We ran r²SCAN+rVV10 on monolayer ZrS₂ on a TiN(110) electrode and found that its Wad (unrelaxed) is 1.729 J/m^2, its interfacial spacing is 2.411 Å, its WF of the contact is 3.094 eV and its E_vac(with sheet) − E_vac(without sheet) is 2.108 eV.
When monolayer PdS2 on TiN(110) is calculated with r²SCAN+rVV10 (remark: the sheet didn't stay whole), the Wad (unrelaxed) is 2.555 J/m^2, the interfacial spacing is 2.339 Å, the WF of the contact is 3.060 eV and the E_vac(with sheet) − E_vac(without sheet) is 1.887 eV.
When monolayer antimonene on Co(10-10) is calculated with r²SCAN+rVV10 (remark: the sheet didn't stay whole), the Wad (unrelaxed) is 3.105 J/m^2, the interfacial spacing is 1.822 Å, the WF of the contact is 4.806 eV and the E_vac(with sheet) − E_vac(without sheet) is -0.434 eV.
When monolayer α-In₂Se₃ (tetrahedral In down) on an Au(111) electrode is calculated with r²SCAN+rVV10, the Wad (unrelaxed) is 0.518 J/m^2, the interfacial spacing is 2.842 Å, the WF of the contact is 5.192 eV and the E_vac(with sheet) − E_vac(without sheet) is 0.657 eV.
We ran r²SCAN+rVV10 on monolayer MoSi₂N₄ on a Zn(0001) electrode and found that its Wad (unrelaxed) is 0.362 J/m^2, its interfacial spacing is 3.407 Å, its WF of the contact is 4.187 eV and its E_vac(with sheet) − E_vac(without sheet) is -0.353 eV.
We ran r²SCAN+rVV10 on monolayer Bi₂Se₃ on a TiTe₂ electrode and found that its Wad (unrelaxed) is 0.248 J/m^2, its interfacial spacing is 3.479 Å, its WF of the contact is 5.006 eV and its E_vac(with sheet) − E_vac(without sheet) is 0.040 eV.
When monolayer Bi₂Se₃ on a ZrSiSe electrode is calculated with r²SCAN+rVV10, the Wad (unrelaxed) is 0.302 J/m^2, the interfacial spacing is 3.08 Å, the WF of the contact is 4.930 eV and the E_vac(with sheet) − E_vac(without sheet) is 0.062 eV.
When monolayer GeS on Pb(111) is calculated with r²SCAN+rVV10, the Wad (unrelaxed) is 0.445 J/m^2, the interfacial spacing is 3.163 Å, the WF of the contact is 3.863 eV and the E_vac(with sheet) − E_vac(without sheet) is 0.212 eV.